Computed values

| compound | space group | system | theory | remark | result |
|---|---|---|---|---|---|
| sapphire (Al₂O₃) | - | Y-O pair (Y_Al–Oᵢ), charge +1, spin 1/2, about C1 symmetry, nucleus: O with 3 Al at 1.85 to 1.98 Å and 1 Y at 2.31 Å, 3.34 Å from the atom with the most spin | r²SCAN on HSE06 geometries | - | electric quadrupole interaction constant eQV_zz/h of O-17 2.29 MHz; atomic spin population (Voronoi partitioning) 0.062 electrons |
| baddeleyite (ZrO₂) | - | Si-Ti pair (Si_Zr–Ti_Zr), charge +1, spin 1/2, about C1 symmetry, nucleus: O with 1 Si at 1.67 Å and 2 Zr at 2.46 to 2.64 Å, 2.14 Å from the atom with the most spin | r²SCAN on HSE06 geometries | a lower, rearranged state exists | electric quadrupole interaction constant eQV_zz/h of O-17 6.43 MHz; atomic spin population (Voronoi partitioning) 0.401 electrons |
| HfZrO₄ | No. 7 | W-on-Hf substitution (W_Hf), polar orthorhombic phase, Hf and Zr in alternate (001) planes, charge 0, spin 1, about C1 symmetry, nucleus: O with 1 W at 2.04 Å, 1 Hf at 2.13 Å and 1 Zr at 2.16 Å, 2.04 Å from the atom with the most spin | r²SCAN on HSE06 geometries | - | electric quadrupole interaction constant eQV_zz/h of O-17 2.70 MHz; atomic spin population (Voronoi partitioning) 0.077 electrons |
| o-HfO₂ | No. 29 | Ti-Zr pair (Ti_Hf–Zr_Hf), charge -2, spin 1, about C1 symmetry, nucleus: O with 1 Zr at 2.03 Å, 1 Hf at 2.04 Å and 1 Ti at 2.15 Å, 2.15 Å from the atom with the most spin | PBEsol on HSE06 geometries | the electron may be partly the host's own; the sign means little, as η is near 1 | electric quadrupole interaction constant eQV_zz/h of O-17 1.11 MHz |
| monoclinic Ga₂O₃ | - | Ca-Li pair (Ca_Ga–Li_Ga), charge -2, spin 1/2, on the Ga site with 4 O at a mean 1.84 Å and the Ga site with 6 O at a mean 2.00 Å, about C1 symmetry, nucleus: O with 1 Ga at 1.93 Å, 1 Li at 1.95 Å and 1 Ca at 2.28 Å, with the most spin | r²SCAN on HSE06 geometries | - | electric quadrupole interaction constant eQV_zz/h of O-17 -14.5 MHz; atomic spin population (Voronoi partitioning) 0.838 electrons |